the W-Ni-Os compound WNi₂Os in Pmmn was studied in DFT-r2SCAN, where its net moment equals 0.00 μB/atom. CsBaSb (cesium barium antimonide) in Pnma was studied in DFT-r2SCAN, where its net moment equals 0.00 μB/atom. TlBa₂TaO₆ (thallium barium tantalum oxide) in Fm-3m was studied in DFT-PBE, where its net moment equals 0.00 μB/atom. the Tc-Mn-Ir compound TcMn₆Ir₆ in P4/m was studied in DFT-r2SCAN, where its net moment equals 0.00 μB/atom.